DFT results

r2SCAN predicts that Sr2Mg17 (space group P63/mmc) has a σ_abs/V for a small spherical nanoparticle in water at λ = 400–700 nm of 9.7 μm²/μm³ and a σ_abs/V for a small spherical nanoparticle in water at λ = 700–1350 nm of 2.6 μm²/μm³. r2SCAN predicts that Mo4N3 (space group Imm2) has a σ_abs/V for a small spherical nanoparticle in water at λ = 400–700 nm of 12 μm²/μm³ and a σ_abs/V for a small spherical nanoparticle in water at λ = 700–1350 nm of 4.1 μm²/μm³. r2SCAN gives YCuSbO (space group P4/nmm) a σ_abs/V for a small spherical nanoparticle in water at λ = 400–700 nm of 8.5 μm²/μm³ and a σ_abs/V for a small spherical nanoparticle in water at λ = 700–1350 nm of 16 μm²/μm³. r2SCAN gives Ni2SrZn (space group R-3m) a σ_abs/V for a small spherical nanoparticle in water at λ = 400–700 nm of 20 μm²/μm³ and a σ_abs/V for a small spherical nanoparticle in water at λ = 700–1350 nm of 7.1 μm²/μm³. r2SCAN gives TiPd4Pt (space group C2/m) a σ_abs/V for a small spherical nanoparticle in water at λ = 400–700 nm of 9.5 μm²/μm³ and a σ_abs/V for a small spherical nanoparticle in water at λ = 700–1350 nm of 3.5 μm²/μm³. r²SCAN+rVV10 predicts that As2Se (space group P-3m1) has a σ_abs/V for a small spherical nanoparticle in water at λ = 400–700 nm of 6.7 μm²/μm³ and a σ_abs/V for a small spherical nanoparticle in water at λ = 700–1350 nm of 2.0 μm²/μm³. r2SCAN predicts that Mg2Rh5SnB2 (space group P4/mbm) has a σ_abs/V for a small spherical nanoparticle in water at λ = 400–700 nm of 16 μm²/μm³ and a σ_abs/V for a small spherical nanoparticle in water at λ = 700–1350 nm of 6.1 μm²/μm³. r2SCAN gives CrNi2Pd (space group P4/mmm) a σ_abs/V for a small spherical nanoparticle in water at λ = 400–700 nm of 17 μm²/μm³ and a σ_abs/V for a small spherical nanoparticle in water at λ = 700–1350 nm of 4.1 μm²/μm³. r2SCAN predicts that CuSe (space group P63mc) has a σ_abs/V for a small spherical nanoparticle in water at λ = 400–700 nm of 52 μm²/μm³ and a σ_abs/V for a small spherical nanoparticle in water at λ = 700–1350 nm of 5.4 μm²/μm³. r2SCAN gives Rh2Se3 (space group P-31c) a σ_abs/V for a small spherical nanoparticle in water at λ = 400–700 nm of 15 μm²/μm³ and a σ_abs/V for a small spherical nanoparticle in water at λ = 700–1350 nm of 5.1 μm²/μm³. r2SCAN predicts that Nb2NiRh (space group I4/mmm) has a σ_abs/V for a small spherical nanoparticle in water at λ = 400–700 nm of 12 μm²/μm³ and a σ_abs/V for a small spherical nanoparticle in water at λ = 700–1350 nm of 3.4 μm²/μm³. r2SCAN predicts that DyTl3 (space group Pm-3m) has a σ_abs/V for a small spherical nanoparticle in water at λ = 400–700 nm of 16 μm²/μm³ and a σ_abs/V for a small spherical nanoparticle in water at λ = 700–1350 nm of 2.8 μm²/μm³. r2SCAN predicts that As8Ca4Hf3Sc (space group R-3m) has a σ_abs/V for a small spherical nanoparticle in water at λ = 400–700 nm of 18 μm²/μm³ and a σ_abs/V for a small spherical nanoparticle in water at λ = 700–1350 nm of 4.9 μm²/μm³. r2SCAN predicts that Ti3Ta2Mn3 (space group Immm) has a σ_abs/V for a small spherical nanoparticle in water at λ = 400–700 nm of 13 μm²/μm³ and a σ_abs/V for a small spherical nanoparticle in water at λ = 700–1350 nm of 5.6 μm²/μm³. r2SCAN predicts that Pd2Sn2Sr (space group P21/m) has a σ_abs/V for a small spherical nanoparticle in water at λ = 400–700 nm of 37 μm²/μm³ and a σ_abs/V for a small spherical nanoparticle in water at λ = 700–1350 nm of 4.1 μm²/μm³. r2SCAN gives Ni2Zn3Zr3 (space group P-62m) a σ_abs/V for a small spherical nanoparticle in water at λ = 400–700 nm of 15 μm²/μm³ and a σ_abs/V for a small spherical nanoparticle in water at λ = 700–1350 nm of 4.5 μm²/μm³. r2SCAN gives InIrMg (space group Fddd) a σ_abs/V for a small spherical nanoparticle in water at λ = 400–700 nm of 21 μm²/μm³ and a σ_abs/V for a small spherical nanoparticle in water at λ = 700–1350 nm of 8.3 μm²/μm³. r2SCAN gives B2NiV2 (space group P4/mbm) a σ_abs/V for a small spherical nanoparticle in water at λ = 400–700 nm of 11 μm²/μm³ and a σ_abs/V for a small spherical nanoparticle in water at λ = 700–1350 nm of 4.4 μm²/μm³. r2SCAN gives Ge2PdZr2 (space group C2/m) a σ_abs/V for a small spherical nanoparticle in water at λ = 400–700 nm of 14 μm²/μm³ and a σ_abs/V for a small spherical nanoparticle in water at λ = 700–1350 nm of 5.0 μm²/μm³. r2SCAN gives Al4Ca2CuGe2 (space group I4/mmm) a σ_abs/V for a small spherical nanoparticle in water at λ = 400–700 nm of 8.4 μm²/μm³ and a σ_abs/V for a small spherical nanoparticle in water at λ = 700–1350 nm of 5.0 μm²/μm³. r2SCAN predicts that Zr2Cu3Zn (space group P63/mmc) has a σ_abs/V for a small spherical nanoparticle in water at λ = 400–700 nm of 18 μm²/μm³ and a σ_abs/V for a small spherical nanoparticle in water at λ = 700–1350 nm of 4.3 μm²/μm³. r2SCAN predicts that SiZr8 (space group I4/mmm) has a σ_abs/V for a small spherical nanoparticle in water at λ = 400–700 nm of 14 μm²/μm³ and a σ_abs/V for a small spherical nanoparticle in water at λ = 700–1350 nm of 4.1 μm²/μm³. r2SCAN gives BaCa2Au9 (space group R-3m) a σ_abs/V for a small spherical nanoparticle in water at λ = 400–700 nm of 32 μm²/μm³ and a σ_abs/V for a small spherical nanoparticle in water at λ = 700–1350 nm of 3.9 μm²/μm³. r2SCAN predicts that Cu5Ga2Zn (space group I4/mmm) has a σ_abs/V for a small spherical nanoparticle in water at λ = 400–700 nm of 21 μm²/μm³ and a σ_abs/V for a small spherical nanoparticle in water at λ = 700–1350 nm of 3.0 μm²/μm³. r2SCAN gives Al4LaNi2Y (space group Amm2) a σ_abs/V for a small spherical nanoparticle in water at λ = 400–700 nm of 17 μm²/μm³ and a σ_abs/V for a small spherical nanoparticle in water at λ = 700–1350 nm of 5.0 μm²/μm³. r2SCAN predicts that Al3AuNi2 (space group P4/mmm) has a σ_abs/V for a small spherical nanoparticle in water at λ = 400–700 nm of 17 μm²/μm³ and a σ_abs/V for a small spherical nanoparticle in water at λ = 700–1350 nm of 7.4 μm²/μm³. r2SCAN predicts that Au5BaCa4 (space group P4/mmm) has a σ_abs/V for a small spherical nanoparticle in water at λ = 400–700 nm of 34 μm²/μm³ and a σ_abs/V for a small spherical nanoparticle in water at λ = 700–1350 nm of 6.2 μm²/μm³. r2SCAN gives LiMgTl (space group P63/mmc) a σ_abs/V for a small spherical nanoparticle in water at λ = 400–700 nm of 16 μm²/μm³ and a σ_abs/V for a small spherical nanoparticle in water at λ = 700–1350 nm of 2.5 μm²/μm³. r2SCAN predicts that In6LaY5 (space group Immm) has a σ_abs/V for a small spherical nanoparticle in water at λ = 400–700 nm of 15 μm²/μm³ and a σ_abs/V for a small spherical nanoparticle in water at λ = 700–1350 nm of 3.7 μm²/μm³. r2SCAN predicts that PdRhTi2 (space group I4/mmm) has a σ_abs/V for a small spherical nanoparticle in water at λ = 400–700 nm of 14 μm²/μm³ and a σ_abs/V for a small spherical nanoparticle in water at λ = 700–1350 nm of 4.8 μm²/μm³. r2SCAN gives Ti4IrPd (space group P4/mmm) a σ_abs/V for a small spherical nanoparticle in water at λ = 400–700 nm of 13 μm²/μm³ and a σ_abs/V for a small spherical nanoparticle in water at λ = 700–1350 nm of 3.9 μm²/μm³. r2SCAN gives O8Pa3Th (space group R-3m) a σ_abs/V for a small spherical nanoparticle in water at λ = 400–700 nm of 6.8 μm²/μm³ and a σ_abs/V for a small spherical nanoparticle in water at λ = 700–1350 nm of 18 μm²/μm³.